First-principles data

RPBE//rev-vdW-DF2 predicts that cyclopentadienyl formation via cyclo[CH(SiH3)CHCHCHCH]* → C5H5* + SiH3* on MnP-type RhSi(011) with Si termination (lattice constants b < a < c) (remark: a pose with a barely broken bond is lower; it probably has a faster way to split; only an estimate, as no saddle converged) has an activation barrier from the adsorbed reactant of 0.35 eV. r2SCAN+rVV10//rev-vdW-DF2 gives scission of surface-bound CCHCCHC into surface-bound CCHC and CHC on Ni(111) (remark: the same calculation in rev-vdW-DF2 missed its lab check) an activation barrier from the adsorbed reactant of 1.54 eV. r2SCAN+rVV10//rev-vdW-DF2 gives the reaction (EtCp)* → cyclo[C(CHCH3)CHCHCHCH]* + H* on Ni-terminated δ-Ni2Si(100) (axes b < a < c) (remark: the same calculation in rev-vdW-DF2 missed its lab check) an activation barrier from the adsorbed reactant of 0.54 eV. optB88-vdW//rev-vdW-DF2 gives the reaction Ru(EtCp)(dmpd)* → Ru(CH3C(CH)CHC(CH2)CH3)(EtCp)* + H* on Ru(0001) precovered with 7.5 NH per nm² (1.59 nm² cell, dmpd: 2,4-dimethylpentadienyl) (remark: the same calculation in rev-vdW-DF2 missed its lab check on clean surfaces' barriers) an activation barrier from the adsorbed reactant of 0.88 eV. r2SCAN+rVV10//rev-vdW-DF2 predicts that the loss of one Br atom from adsorbed SiHBr2 to the Mo(111) surface, leaving SiHBr* and Br* (remark: the same calculation in rev-vdW-DF2 missed its lab check; a reactant or product has no intact minimum; further bonds break past the saddle) has an activation barrier from the adsorbed reactant of 0.17 eV. RPBE//rev-vdW-DF2 predicts that scission of surface-bound CHNC into surface-bound CH and CN on Rh(111) has an activation barrier from the adsorbed reactant of 0.58 eV. RPBE//rev-vdW-DF2 gives the reaction N2* → 2 N* on Al-terminated γ-TiAl(110) an activation barrier from the adsorbed reactant of 0.27 eV and an energy of the transition state relative to the gas-phase reactant of 0.01 eV. rev-vdW-DF2 gives the reaction AlH(N(CH3)3)* → Al(N(CH3)3)* + H* on Al-terminated Al3Ti(110) (remark: this method missed its lab check; the saddle has no imaginary mode on a rigid slab) an activation barrier from the adsorbed reactant of 0.51 eV. RPBE//rev-vdW-DF2 predicts that the reaction C2H2* → 2 CH* on Mo/N-terminated β-Mo2N(001) has an activation barrier from the adsorbed reactant of 1.45 eV and an energy of the transition state relative to the gas-phase reactant of -0.46 eV. optB88-vdW//rev-vdW-DF2 gives the reaction RuO4* → RuO3* + O* on Al-terminated RuAl(100) precovered with 6.5 CH3 per nm² (lateral cell area: 1.07 nm²) (remark: the same calculation in rev-vdW-DF2 missed its lab check on clean surfaces' barriers; the surface itself rearranges; the layer rearranges into a higher form than its reference, and a lower one may exist; the barrier may be too high, as the path starts above the reactants' lowest state; the saddle has no imaginary mode on a rigid slab) an activation barrier from the adsorbed reactant of 1.08 eV. rev-vdW-DF2 predicts that CHCHCHCCH* dissociation to CHCHCCH* and CH* on the silicon-terminated hexagonal MoSi2(10-11) surface (remark: this method missed its lab check) has an activation barrier from the adsorbed reactant of 1.35 eV. rev-vdW-DF2 predicts that the reaction SiBr4* → SiBr3* + Br* on Si-terminated ZrSi2(021) (axes c < a < b) (remark: this method missed its lab check) has an activation barrier from the adsorbed reactant of 0.08 eV and an energy of the transition state relative to the gas-phase reactant of -0.42 eV.